At the DFT (r2SCAN) level, Gd$_{2}$Be$_{2}$GeO$_{7}$ (space group P$\bar{4}$2$_{1}$m, No. 113) (remark: without LO-TO splitting) shows a top optical phonon of 966 cm⁻¹.
At the r2SCAN+U level, YFeF6 (space group Fm-3m) shows an energy of formation of -3.51 eV per atom.
According to DFT (r2SCAN), InZr2(PO4)3 (space group R-3c) has a highest phonon frequency of 1219 cm-1, a highest longitudinal phonon frequency at gamma of 1219 cm-1, a mean phonon frequency of 463 cm-1, a Debye temperature of the mean phonon frequency of 889 K, a widest phonon gap of 352 cm-1 and a zero point energy of 86.2 meV/atom.
According to HSE06 with spin–orbit coupling, AuInS (space group P2$_{1}$/c, No. 14) has a undoped conductivity over relaxation time (best conducting, 900 K) of 0.0044 ×10¹⁸ per Ω m s, a undoped conductivity over relaxation time (second, 900 K) of 0.0031 ×10¹⁸ per Ω m s and a undoped conductivity over relaxation time (third, 900 K) of 0.0025 ×10¹⁸ per Ω m s.